Simulation summary

Formula & Space group & Method & Result \\
\hline
monoclinic BaSr$_3$Ga & C2/m & r2SCAN & stiffness coefficient c$_{44}$ 16.1 GPa; stiffness coefficient c$_{55}$ 7.9 GPa; stiffness coefficient c$_{66}$ 11.7 GPa; stiffness coefficient c$_{15}$ 0.3 GPa; stiffness coefficient c$_{25}$ -1.9 GPa; stiffness coefficient c$_{35}$ 3.0 GPa \\
Nb2O3 & R-3 & r2SCAN & stiffness coefficient c$_{15}$ -17.8 GPa \\
BiMgMn2O6 & R3 & r2SCAN+U & stiffness coefficient c$_{15}$ -7.8 GPa \\
monoclinic NaTiP$_2$O$_7$ & P2$_1$/c & r2SCAN+U & stiffness coefficient c$_{11}$ 90.1 GPa; stiffness coefficient c$_{12}$ 36.7 GPa; stiffness coefficient c$_{13}$ 46.8 GPa; stiffness coefficient c$_{22}$ 122 GPa; stiffness coefficient c$_{23}$ 46.8 GPa; stiffness coefficient c$_{33}$ 140 GPa \\